monoclinic MnFe2 (C2/m, monoclinic) by PBEsol (remark: doubtful) => enthalpy of formation 0.00 eV/atom
Sr2ZrTiO6 (I4/m) by HSE06 => theoretical Eg 4.27 eV
monoclinic Sr2RuSnO6 (C2/m, monoclinic), uniaxial strain ε = -0.5% along [100] by PBEsol => V/N 12.7 Å³ per atom
orthorhombic AlB2P2As (Imm2, orthorhombic), uniaxial strain ε = -1% along [010] by HSE06@PBE (remark: doubtful: the step to a band edge, which was taken from another method's bands, may not hold here) => theoretical minimum vertical band gap 1.121 eV